Computed values

Calculations on the surface reaction CCO_ads → C2_ads + O_ads on Mo(321) with 18.9 × 10¹⁴ cm⁻² of preadsorbed O (periodic surface cell of 1.11 square nanometres) with r²SCAN+rVV10//rev-vdW-DF2 (remark: not checked against measurements; the surface itself rearranges; the layer rearranges into a lower form than its reference; an adsorbed state may be short-lived; the layer rearranges into a higher form than its reference, and a lower one may exist; the layer has a lower arrangement that the search missed; may include a further rebuilding of the surface) yield a reaction energy relative to isolated adsorbed species, without coadsorbate interactions of 0.88 eV.
With ωB97M-V//r²SCAN+rVV10, we obtain for the reaction O-H* + O-Ta(NMe2)4* → (O)2Ta(NMe2)3* + HNMe2 (later ligand exchange; following O-H* + Ta(NMe2)5 → O-Ta(NMe2)4* + HNMe2; the grafted Ta is bonded to one O of the surface) on amorphous SiO2 with 4.1 OH/nm² (1.45 nm² simulation cell) (remark: not checked against measurements; one patch of a glass that a learned potential made) a reaction energy to the separated products of 0.10 eV, a reaction energy to the separated products at the best site found of -0.08 eV, an energy of reaction to the adsorbed products (desorption not included) of -0.86 eV and a product desorption energy of 0.96 eV.
Calculations on the reaction CH3N(C)CH2C(CH3)O* + O* → CH3N(C)CH2C(CH2)O* + OH* on the Ni(111) surface with rev-vdW-DF2 (remark: not checked against measurements) yield a reaction energy relative to isolated adsorbed species, without coadsorbate interactions of -0.16 eV.
Calculations on the etch step (*Si)SiCl3 + *Si-Cl → *Si-*Si + SiCl4(g) (SiCl4 leaving, with a neighbour's Cl; once the site has reacted with 2 Cl2) on (2×1) Si(100) with Cl on every dimer atom, one each (in-plane supercell area: 1.18 nm2) with HSE06-D3(BJ)//r²SCAN+rVV10 (remark: not checked against measurements; includes the strain of a crowded layer; the atom is taken from another neighbour than the equation's) yield a reaction energy to the separated products, at the best site found of -0.73 eV.
With rev-vdW-DF2, we obtain for SiBr3CH3* → SiBr3* + CH3* on the Mo/Si-terminated tetragonal MoSi2(110) surface (remark: not checked against measurements) a reaction energy relative to isolated adsorbed species, without coadsorbate interactions of 0.46 eV.
With optB88-vdW//rev-vdW-DF2, we obtain for the surface reaction Ta(CH3O)(NH2)(ads) + H(ads) → Ta(NH2)(ads) + CH3OH(ads) on N-terminated ε-TaN(10-11) (remark: this method puts whole depositions too far uphill) a reaction energy relative to isolated adsorbed species, without coadsorbate interactions of 2.00 eV.
With optB88-vdW//rev-vdW-DF2, we obtain for the elementary step CCHCH2CCCHCHC* → CCH2CHC* + CCHCHC* on Rh(211) at an O precoverage of 5.6 nm⁻² (periodic surface cell of 1.07 square nanometres) (remark: not checked against measurements; the surface itself rearranges; the layer rearranges into a higher form than its reference, and a lower one may exist; the search may have missed a lower arrangement of the layer) a reaction energy relative to isolated adsorbed species, without coadsorbate interactions of 0.04 eV.
Calculations on N2H4* → NH2NH* + H* on Ir(111) with 2.5 nm⁻² of preadsorbed N,N'-dimethylacetamidinate (1.61 nm² cell, Me-amd: N,N'-dimethylacetamidinate) with rev-vdW-DF2 (remark: not checked against measurements) yield a reaction energy relative to isolated adsorbed species, without coadsorbate interactions of -0.20 eV.
With r²SCAN+rVV10, we obtain for the reaction C2H5* + H* → C2H6(g) (recombinative desorption) at two top atoms that face each other across a trough (In-C2H5 and As-H) on otherwise clean InAs(110) (1.57 nm² cell) (remark: not checked against measurements) a reaction energy to the separated products of -0.81 eV, an energy of reaction to the adsorbed products (desorption not included) of -1.09 eV and a product desorption energy of 0.28 eV.
Calculations on the reaction HCl* → Cl* + H* on Al/Cu-terminated η2-CuAl(001) (axes b < c < a) with r²SCAN+rVV10//rev-vdW-DF2 (remark: not checked against measurements) yield a reaction energy relative to isolated adsorbed species, without coadsorbate interactions of -1.69 eV.
With optB88-vdW//rev-vdW-DF2, we obtain for the reaction CH3NC(CH3)NCH2* + O* → CH3NC(CH3)NCH* + OH* on Cu(111) (remark: not checked against measurements) a reaction energy relative to isolated adsorbed species, without coadsorbate interactions of 0.02 eV.
Calculations on the reaction P-O + H2S → P-SH + H-O of one molecule with one P-O bond in phosphosilicate glass (P/Si molar ratio 0.125, simulated as Si32P4O74) (minimum encountered when sampling such bonds) with r²SCAN+rVV10 (remark: this method missed its lab check on reaction energies; the glass is a bond-switching model) yield a net reaction energy E_rxn (reference: molecule in vacuum and empty glass matrix, negative values favorable) of -0.16 eV.